Computed values

## Aurivillius-phase SrBi2Ta2O9 (Cmc21), Ir on Sr's site
DFT (r2SCAN) results
QTAIM charge of the Ir atom with the defect in the +3 charge state: 1.88 e
QTAIM charge of the Ir atom with the defect in the +2 charge state: 1.70 e
QTAIM charge of the Ir atom with the defect in the +1 charge state: 1.36 e
QTAIM charge of the Ir atom with the defect in the -1 charge state: 0.62 e

## In3AlAs4 (P-43m, no. 215), iridium incorporated on the aluminum sublattice, ordered alloy
r2SCAN+rVV10 results
remark: this charge state isn't settled
QTAIM charge of the Ir atom with the defect in the 0 charge state: -0.21 e
QTAIM charge of the Ir atom with the defect in the -1 charge state: -0.23 e